Calculated properties

[r2SCAN] amorphous Ru₅₀Ta₅₀ with one Ru atom replaced by P, averaged over sites (remark: a learned potential made the glass): Bader charge of P = -0.92 e, Bader volume of P = 15.1 Å³, magnetic moment of P = 0 μB, distance from P to its nearest atom = 2.35 Å
[r2SCAN+rVV10] Cr₂O₃ (011̄2) surface, no adsorbates, top Cr atom (originally bonded to 5 O) carrying 2 HCOO (the surface has 2 H on its O atoms), 1.32 nm² surface cell (remark: a state may be metastable): Bader charge of the Cr atom = 1.84 e, total Bader charge of the ligands = -1.40 e, outward displacement of the Cr atom = 0.09 Å, length of the Cr atom's shortest bond to the surface = 1.92 Å, number of the Cr atom's remaining bonds to the surface = 4
[r2SCAN] amorphous InGaZnO4, In atom (neighbours O at 2.08, 2.12, 2.23, 2.33 and 2.35 Å; nearest metal Ga at 2.83 Å; 3.31 Å from the defect) with the most spin in its sphere at an O vacancy holding one H (charge 0; as H on metal; the missing O was bonded to 1 In, 2 Ga and 1 Zn; nearest metals Ga at 1.8 Å, Zn at 2.1 Å, In at 2.3 Å, Ga at 2.4 Å and In at 3.3 Å) (remark: a learned potential made the glass; it may ionize in a larger cell; this form is never the stable one in HSE06): net s spin on the atom (in its PAW sphere) = 0.103 electrons, net p spin on the atom (in its PAW sphere) = 0.051 electrons, net d spin on the atom (in its PAW sphere) = 0.007 electrons
[HSE06] bixbyite In2O3 (space group Ia-3), Se on O's site, charge +1, spin 1/2, about C1 symmetry, nucleus: O with 4 In at 2.17 to 2.26 Å, 3.31 Å from the atom with the most spin (remark: this charge is never the stable one): net p spin on the atom (in its PAW sphere) = 0.030 electrons
[r2SCAN-D4//ωB97X-D3(BJ)] the product complex of the gas-phase ligand exchange MoOCl3 + Al(C2H5)3 → MoO(C2H5)Cl2 + Al(C2H5)2Cl, doublet (remark: not checked against measurements): enthalpy at 298 K relative to the separated reactants = -196.1 kJ/mol
[r2SCAN+rVV10] uncovered (110) face of tungsten, surface W atom (bonded to 10 W, and to O of the adsorbate; 0.2 Å above the adsorbate-free surface's top heavy atom) beside intact adsorbed benzaldehyde, surface concentration Γ = 0.88 nm⁻²: shortest bond length W-W = 2.71 Å, longest bond length W-W = 3.26 Å, bond length W-O (to the adsorbate) = 1.97 Å
[r2SCAN+rVV10] amorphous Al3O3N, reaction Al-N + NH3 → Al-NH2 + H-N of one molecule with one Al-N bond, at one 2.04 Å bond picked for a low transition state, with the attacked Al bonded to 1 O and 3 N, and the leaving N to 4 Al at angles of 107°, 110° and 112° to the bond (remark: barely checked against measurements; a learned potential made the glass; other bonds change too; probably about 0.2 eV too low, to judge by coupled cluster on molecules; the search is unsure in glasses with a metal; includes the molecule's move from another atom, where it may react more easily; next to no barrier is left with zero-point energy): activation barrier (from the molecule's lowest state beside the bond) = 0.05 eV
[r2SCAN] amorphous In-Ga-Zn oxide (In:Ga:Zn = 1:1:4), O atom (bonded to 4 Zn; 3.67 Å from the defect) at an O vacancy (charge +2; the missing O was bonded to 1 Ga and 2 Zn; nearest metals Zn at 2.1 Å, Zn at 2.3 Å, Ga at 2.9 Å, Zn at 3.1 Å and Zn at 3.2 Å) (remark: such values missed their lab check; a learned potential made the glass): quadrupole coupling C_Q of ¹⁷O = -2.35 MHz, field-gradient asymmetry η = 0.19
[r2SCAN] HfZrO4 (space group Pc), C on O's site next to Sr on Hf's site, polar orthorhombic phase, Hf and Zr in alternate (001) planes, charge 0, on the O site with 2 Zr at 2.04 to 2.16 Å and 1 Hf at 2.13 Å, atom: Zr with 6 O at 2.03 to 2.29 Å and 1 C at 2.12 Å, 2.1 Å from the defect: Bader charge of Zr (ground state) = 2.44 e, change in the Bader charge of Zr (from the perfect crystal) = -0.23 e
[HSE06] bromellite (BeO), Li_Be-V_Be complex, minimum-energy configuration at every charge state (remark: not checked against measurements): lowest principal value of the elastic dipole (positive if it expands the crystal) (charge 0) = 8.9 eV, middle principal value of the elastic dipole (positive if it expands the crystal) (charge 0) = 9.9 eV, highest principal value of the elastic dipole (positive if it expands the crystal) (charge 0) = 11.4 eV
[rev-vdW-DF2] clean (100) facet of ZrN, ordered monolayer of the thiol C18H38S (R-SH → RS* + ½ H2, R = octadecyl), Γ = 4.77 molecules nm⁻², 1/cell (remark: this kind of calculation missed its lab check; such tilts were far too large): tilt of the tails from the surface normal = 28 degrees
[binary-encounter-Bethe (BEB) theory on G0W0 levels//ωB97X-D3(BJ)] gaseous CuCl(NH2), name: amidochlorocopper (remark: not checked against measurements): peak total electron-impact ionization cross section = 9.26 Å², electron energy at the peak of the ionization cross section = 94 eV
[r2SCAN] Hf (space group P63/mmc), interstitial H at the I2 stacking fault on (0001): distance from H to its nearest atom (on the lowest site in the fault) = 1.995 Å, distance from H to its nearest atom (far from the fault) = 1.986 Å, relaxation volume (far from the fault) = 3.2 Å³
[PBEsol] uncovered (0001) face of ruthenium, band of the wag of NH2 bonded to two Ru (2 modes per cell) at the reacting site after the step N2H4 → NH2* + NH2* (N2H4 dissociates at its N-N bond), cell area 1.0 nm² (remark: such values missed their lab check in r2SCAN+rVV10; the product may have lower forms): harmonic wavenumber (intensity-weighted mean) = 686 cm-1
[PBEsol on HSE06 geometries] m-HfO₂, Sn_Hf-Liᵢ complex, charge 0, spin 1/2, about C1 symmetry, nucleus: Sn with 6 O at 2.05 to 2.45 Å and 1 Li at 2.40 Å, part of the defect and with the most spin (remark: this charge is never the stable one; the isotropic part lacks core polarization): isotropic ¹¹⁹Sn hyperfine coupling a = -21926 MHz, axial ¹¹⁹Sn hyperfine coupling b (A∥ = a + 2b) = -83.1 MHz
[binary-encounter-Bethe (BEB) theory on G0W0 levels//ωB97X-D3(BJ)] gaseous TiCpBr3, name: tribromo(cyclopentadienyl)titanium (remark: not checked against measurements): total electron-impact ionization cross section at 70 eV = 28.1 Å², total electron-impact ionization cross section at 100 eV = 26.7 Å², total electron-impact ionization cross section at 200 eV = 20.6 Å², total electron-impact ionization cross section at 500 eV = 11.8 Å², total electron-impact ionization cross section at 1000 eV = 7.08 Å²
[HSE06] zinc-blende GaP (space group F-43m), vacancy of Ga next to interstitial H, charge 0, spin 1, about C3v symmetry, nucleus: P with 3 Ga at 2.34 to 2.36 Å, with the most spin, mean of 3 alike (remark: the isotropic part lacks core polarization): principal ³¹P hyperfine value (smallest in size) = 132 MHz, principal ³¹P hyperfine value (middle in size) = 135 MHz, principal ³¹P hyperfine value (largest in size) = 362 MHz
[r2SCAN] amorphous In-Ga-Zn oxide (In:Ga:Zn = 2:2:1), O atom (bonded to 2 In and 1 Ga; 3.91 Å from the defect) at interstitial H (charge +1; as a hydroxyl; nearest metals In at 2.7 Å, Zn at 2.9 Å, In at 3.0 Å, Zn at 3.0 Å and In at 3.0 Å) (remark: such values missed their lab check; a learned potential made the glass; includes a lasting rearrangement of the glass): quadrupole coupling C_Q of ¹⁷O = 5.63 MHz, field-gradient asymmetry η = 0.50
[r2SCAN ΔSCF on r2SCAN+rVV10 geometries] bare (111) face of Cu₂O, N atom (in C6H16NSi; bonded to 2 C and Si, and to Cu of the surface) of reacted SiH3(NiPr2) (split into C6H16NSi (on Cu and O) and H (on Cu)), surface concentration Γ = 0.81 nm⁻² (remark: not checked against measurements; another termination may be more stable; the surface is metastable, as it has a lower form; includes a rearrangement of the slab; other products may be lower): core-level N 1s binding-energy shift (relative to N bonded to 2 C and Si in gaseous SiH3(NiPr2)) = 0.95 eV, initial-state part of the N 1s shift (relative to N bonded to 2 C and Si in gaseous SiH3(NiPr2)) = 2.83 eV, final-state (screening) part of the N 1s shift (relative to N bonded to 2 C and Si in gaseous SiH3(NiPr2)) = -1.88 eV
[LAK on r2SCAN geometries] amorphous In-Ga-Zn oxide (In:Ga:Zn = 2:1:3), Zn atom (bonded to 4 O; 3.83 Å from the defect) at interstitial H (charge -1; as a hydroxyl; nearest metals Zn at 2.3 Å, Zn at 2.4 Å, Ga at 2.7 Å, Zn at 2.9 Å and Ga at 3.0 Å) (remark: such values missed their lab check; a learned potential made the glass; it may ionize in a larger cell; metals trap two of the electrons, and in HSE06 such forms are almost never as stable as charge +1; the sign means little, as η is near 1): quadrupole coupling C_Q of ⁶⁷Zn = -23.5 MHz
[PBE0-D3(BJ)//ωB97X-D3(BJ)] gas-phase ion-pair formation e⁻ + HfCl(NMe2)3 → HfCl(NMe2)2⁻ + NMe2⁺ (rearranged) + e⁻ (remark: not checked against measurements): thermochemical threshold energy at 0 K = 9.57 eV
[r2SCAN] diffusion of the substitutional Mn–Rh-vacancy pair along the Σ3 (111)[11̄0] STGB of CsCl-type RhAl (remark: not checked against measurements; a path might leave an antisite behind): migration barrier (along [1-10]) = 2.44 eV, migration barrier (along [11-2]) = 2.44 eV, migration barrier in the easiest direction minus the bulk's = -1.25 eV, migration barrier in the easiest direction minus the bulk's, plus the segregation energy = -2.17 eV
[RPBE//rev-vdW-DF2] dissociation of adsorbed MoO₂Br₂ into adsorbed MoOBr₂ and O on Al-precovered Mo(110) (14.3 Al atoms per nm²), surface cell area 1.12 nm² (remark: the barrier may be far too high, as the top wasn't joined to the reactant; no saddle, as the path falls straight to the products): energy of the proposed path's top relative to the gas-phase reactant = -1.76 eV
[binary-encounter-Bethe (BEB) theory on G0W0 levels//ωB97X-D3(BJ)] gaseous AlCl2(OPh), name: dichloro(phenoxo)aluminium (remark: not checked against measurements): electron-impact ionization rate coefficient (Maxwellian electrons, kT = 2 eV) = 6.4e-16 m³/s, electron-impact ionization rate coefficient (Maxwellian electrons, kT = 3 eV) = 5e-15 m³/s, electron-impact ionization rate coefficient (Maxwellian electrons, kT = 5 eV) = 3.2e-14 m³/s, electron-impact ionization rate coefficient (Maxwellian electrons, kT = 10 eV) = 1.7e-13 m³/s
[HSE06 ΔSCF on r2SCAN geometries] amorphous oxide with a metal composition of In:Ga:Zn = 2:1:1, O atom (neighbours Zn at 1.83 Å (which has 3 O), Zn at 1.95 Å (5 O), Zn at 1.97 Å (4 O); 2.78 Å from the defect) at interstitial H (charge -1; as H on metal; nearest metals In at 1.8 Å, In at 2.7 Å, Zn at 2.8 Å, Zn at 2.9 Å and Zn at 3.5 Å) (remark: not checked against measurements; a learned potential made the glass; usually not the lowest form at this charge; without the cell's charged background, about 0.2 eV higher per unit of positive charge): core-level O 1s binding-energy shift (relative to its element's mean in the defect-free film) = -0.72 eV
[rev-vdW-DF2] NH2NH adsorbed on Pt(111): shortest bond from adsorbate N to surface Pt = 2.09 Å, N-H bond length within the adsorbate = 1.03 Å, N-N bond length within the adsorbate = 1.45 Å
[HSE06] rhombohedral YOF (space group R3̄m), Ni_Y defect, using elemental reference phases for the atomic chemical potentials (remark: a hybrid suits this metal reservoir poorly; not checked against measurements): formation energy with Fermi level in mid gap = 7.20 eV, most stable charge with Fermi level in mid gap = -1 e, formation energy with Fermi level at valence band top (charge +3) = 5.88 eV, formation energy with Fermi level at valence band top (charge +2) = 6.34 eV, formation energy with Fermi level at valence band top (charge 0) = 8.51 eV, formation energy with Fermi level at valence band top (charge -1) = 10.52 eV
[r2SCAN] hexagonal GaN, Al_Ga-V_Ga complex, charge -3, C1 symmetry, local vibrational mode: the highest of 5 found about its light atoms, mainly a stretch of N-Al: share of the mode's kinetic energy (on an N 1.79 Å from the defect's Al) = 0.74, share of the mode's kinetic energy (on the defect's Al) = 0.19
[transition-state theory with Eckart tunneling on ωB97M-V//ωB97X-D3(BJ)] homogeneous gas-phase protolytic reaction between YCl₃ and HCOOH producing Y(HCOO)Cl₂ and HCl (remark: this method missed its lab check on rates; in ωB97M-V at 300 °C it's limited by collisions, so only an upper bound; overstated, as the saddle lies below the reactants): log10 of the rate constant in cm³ molecule⁻¹ s⁻¹ (100 °C, high-pressure limit) = -9.4, log10 of the rate constant in cm³ molecule⁻¹ s⁻¹ (200 °C, high-pressure limit) = -9.4, log10 of the rate constant in cm³ molecule⁻¹ s⁻¹ (300 °C, high-pressure limit) = -9.4, log10 of the rate constant in cm³ molecule⁻¹ s⁻¹ (400 °C, high-pressure limit) = -9.4
[rev-vdW-DF2] RuF₅ adsorbate on the aluminum-terminated (100) face of RuAl already covered by 14.9 additional aluminum atoms per square nanometer, surface cell area 1.07 nm² (remark: the surface itself rearranges; it may split as it lands; the layer is metastable): shortest bond from adsorbate Ru to surface Al = 2.55 Å, shortest bond from adsorbate F to surface Al = 1.75 Å, longest Ru-F bond length within the adsorbate = 2.16 Å
[r2SCAN] SiC (space group P6₃mc), Cl substituting for C at the 30° C-core basal Shockley partial, 4H polytype, Burgers vector 1/3⟨1-100⟩, line along ⟨11-20⟩, glide plane (0001), core structure: glide set, with its core atoms paired along the line, one defect per 12.3 Å of line (remark: this method missed its lab check in Si): binding energy to the dislocation (positive if they attract, Fermi level at mid-gap, charge +1 at the core and +3 in the bulk) = 3.97 eV, binding energy to the dislocation (positive if they attract, charge +2) = 3.32 eV, binding energy to the dislocation (positive if they attract, charge +1) = 4.53 eV
[r2SCAN+rVV10] amorphous SiO₂ surface model (OH coverage = 4.1 nm⁻²), band of the Si-O stretch of OH bonded to Si (mixed with the bend of OH bonded to Si; motion of the slab's own bonds; the higher in wavenumber of 2 such; one mode per cell) at the reacting site before the step O-SiHCl2* + H2O → O-SiHCl(OH)* + HCl (earlier: SiHCl3 binds at O-H and loses Cl as HCl), cell area 1.5 nm² (remark: one small patch, and a learned potential made the glass): mean length of the stretching bonds = 1.594 Å, Cartesian force constant between the bond's two atoms (along the bond) = 32.4 eV/Å², share of the named motion in the band = 51 %